First-principles data

| formula | symmetry | case | functional | remark | bulk modulus [GPa] |
|---|---|---|---|---|---|
| PtCo8Nb3 | P3m1, No. 156 | - | PET-OMat-S (machine-learned potential) | - | 184 |
| Co4LaCaGe4 | P4/mmm, No. 123 | - | PBEsol | - | 116 |
| FeIr3Ni2 | Cmmm | - | PBEsol | - | 296 |
| Cu2ZnSiTe3S | Pc, No. 7 | - | MACE-MPA-0 (machine-learned potential) | - | 52 |
| CrMnHfO6 | P312, No. 149 | - | MACE-MPA-0 (machine-learned potential) | - | 195 |
| RuIrNi2Cu8 | I4/mmm | - | MACE-MPA-0 (machine-learned potential) | - | 160 |
| HfCu2Te3 | P21/m, No. 11 | - | rVV10 | - | 29 |
| Mn2Ta2CSi2 | I4/mmm | - | r²SCAN | doubtful | 207 |
| SiP | R3m, No. 160 | - | rVV10 | - | 43 |
| HgAg2SbTe4 | I-42m, No. 121 | - | MACE-MPA-0 (machine-learned potential) | - | 34 |
| CsY2F7 | Cmmm | - | SevenNet-l3i5 (machine-learned potential) | - | 59 |
| AgTiB | P-3m1, No. 164 | - | MACE-MPA-0 (machine-learned potential) | - | 122 |
| NaO2Br | C2/c, No. 15 | constrained to the NaO2Cl lattice | MACE-MPA-0 (machine-learned potential) | - | 31 |
| PdCeSi | P63/mmc, No. 194 | - | SevenNet-0 (machine-learned potential) | - | 101 |
| Cu2NiBa | R-3m, No. 166 | - | r²SCAN | - | 64 |
| HfSn3SSe7 | Cm, No. 8 | - | r²SCAN+rVV10 | - | 32 |